At the DFT-HSE06 level, tetragonal thallium aluminum selenide (TlAlSe2) (I4/mcm, tetragonal) (carriers: both) shows a Nv*K* for holes (HSE06) of 3.3, an assured hole Fermi surface complexity factor (HSE06) of 3.3, a minimum same-k energy spacing between the topmost valence band and the next near the valence band maximum in HSE06 of 0.60 eV and an average effective mass of the heavier carrier (HSE06) of 0.50 mₑ.
At the DFT-HSE06 level, rhombohedral GeSe (R3m) shows a Nv*K* for holes (HSE06) of 13.3, a HSE06 hole effective mass along the lightest direction of 0.20 mₑ, a mh* in the heaviest direction (HSE06) of 0.53 mₑ, a minimum same-k energy spacing between the topmost valence band and the next near the valence band maximum in HSE06 of 2.18 eV, an assured hole Fermi surface complexity factor (HSE06) of 10.5 and an assured DOS mass md* for holes from HSE06 of 1.26 mₑ.
According to DFT-HSE06, tetragonal NaCa2SbO (P4/mmm, tetragonal) has a Nv*K* for holes (HSE06) of 1.5, a HSE06 hole effective mass along the lightest direction of 0.13 mₑ, a mh* in the heaviest direction (HSE06) of 0.52 mₑ, a minimum same-k energy spacing between the topmost valence band and the next near the valence band maximum in HSE06 of 0.02 eV, an assured hole Fermi surface complexity factor (HSE06) of 1.5 and an assured DOS mass md* for holes from HSE06 of 0.34 mₑ.
At the DFT-HSE06 level, monoclinic ThTeSe2 (Pm, monoclinic) shows a Nv*K* for holes (HSE06) of 1.6, a HSE06 hole effective mass along the lightest direction of 1.06 mₑ, a mh* in the heaviest direction (HSE06) of 5.34 mₑ, a minimum same-k energy spacing between the topmost valence band and the next near the valence band maximum in HSE06 of 0.07 eV, an assured hole Fermi surface complexity factor (HSE06) of 1.5 and an assured DOS mass md* for holes from HSE06 of 1.84 mₑ.
At the DFT-HSE06 level, orthorhombic cesium samarium cadmium telluride (CsSmCdTe3) (Cmcm, orthorhombic) (remark: without spin-orbit coupling) shows a Nv*K* for holes (HSE06) of 1.8, a HSE06 hole effective mass along the lightest direction of 0.21 mₑ, a mh* in the heaviest direction (HSE06) of 1.90 mₑ, a minimum same-k energy spacing between the topmost valence band and the next near the valence band maximum in HSE06 of 0.07 eV, an assured hole Fermi surface complexity factor (HSE06) of 1.8 and an assured DOS mass md* for holes from HSE06 of 0.71 mₑ.
According to DFT-HSE06, rhombohedral Be2(NH3)B2N2F4 (R3, rhombohedral) has a Nv*K* for holes (HSE06) of 4.4, a HSE06 hole effective mass along the lightest direction of 0.64 mₑ, a minimum same-k energy spacing between the topmost valence band and the next near the valence band maximum in HSE06 of 2.59 eV, an assured hole Fermi surface complexity factor (HSE06) of 4.4 and an assured DOS mass md* for holes from HSE06 of 2.58 mₑ.
At the DFT-HSE06 level, tetragonal BeIn2GeN4 (I-4, tetragonal) shows a Nv*K* for holes (HSE06) of 1.2, a HSE06 hole effective mass along the lightest direction of 0.67 mₑ, a mh* in the heaviest direction (HSE06) of 0.96 mₑ, a minimum same-k energy spacing between the topmost valence band and the next near the valence band maximum in HSE06 of 0.05 eV, an assured hole Fermi surface complexity factor (HSE06) of 1.2 and an assured DOS mass md* for holes from HSE06 of 0.96 mₑ.
According to DFT-HSE06, tetragonal lithium hydrosulfide (P4/nmm, tetragonal) has a Nv*K* for holes (HSE06) of 1.0, a HSE06 hole effective mass along the lightest direction of 1.60 mₑ, a mh* in the heaviest direction (HSE06) of 2.05 mₑ, a minimum same-k energy spacing between the topmost valence band and the next near the valence band maximum in HSE06 of 0.06 eV, an assured hole Fermi surface complexity factor (HSE06) of 1.0 and an assured DOS mass md* for holes from HSE06 of 1.74 mₑ.
According to DFT-HSE06, rhombohedral lanthanum nitride (R3m, rhombohedral) has a Nv*K* for holes (HSE06) of 3.5, a HSE06 hole effective mass along the lightest direction of 0.71 mₑ, a mh* in the heaviest direction (HSE06) of 0.75 mₑ, a minimum same-k energy spacing between the topmost valence band and the next near the valence band maximum in HSE06 of 0.14 eV, an assured hole Fermi surface complexity factor (HSE06) of 3.5 and an assured DOS mass md* for holes from HSE06 of 1.67 mₑ.
At the DFT-HSE06 level, trigonal Cd(ClO4)2 (P-3m1, trigonal) shows a Nv*K* for holes (HSE06) of 3.9, a HSE06 hole effective mass along the lightest direction of 7.70 mₑ, a mh* in the heaviest direction (HSE06) of 26.71 mₑ, a minimum same-k energy spacing between the topmost valence band and the next near the valence band maximum in HSE06 of 0.01 eV, an assured hole Fermi surface complexity factor (HSE06) of 3.9 and an assured DOS mass md* for holes from HSE06 of 18.26 mₑ.
At the DFT-HSE06 level, monoclinic mercury vanadium oxide (Hg3V2O6) (P21/c, monoclinic) shows a Nv*K* for holes (HSE06) of 1.3, a HSE06 hole effective mass along the lightest direction of 0.46 mₑ, a mh* in the heaviest direction (HSE06) of 3.27 mₑ, a minimum same-k energy spacing between the topmost valence band and the next near the valence band maximum in HSE06 of 1.29 eV, an assured hole Fermi surface complexity factor (HSE06) of 1.3 and an assured DOS mass md* for holes from HSE06 of 1.04 mₑ.
At the DFT-HSE06 level, gallium nitride shows a Nv*K* for holes (HSE06) of 1.7, a HSE06 hole effective mass along the lightest direction of 1.46 mₑ, a mh* in the heaviest direction (HSE06) of 1.53 mₑ, a minimum same-k energy spacing between the topmost valence band and the next near the valence band maximum in HSE06 of 0.01 eV, an assured hole Fermi surface complexity factor (HSE06) of 1.7 and an assured DOS mass md* for holes from HSE06 of 2.07 mₑ.
At the DFT-HSE06 level, orthorhombic Sr5Sb2O2 (Ima2, orthorhombic) shows a Nv*K* for holes (HSE06) of 1.6, a HSE06 hole effective mass along the lightest direction of 0.25 mₑ, a mh* in the heaviest direction (HSE06) of 3.42 mₑ, a minimum same-k energy spacing between the topmost valence band and the next near the valence band maximum in HSE06 of 0.13 eV, an assured hole Fermi surface complexity factor (HSE06) of 1.6 and an assured DOS mass md* for holes from HSE06 of 0.51 mₑ.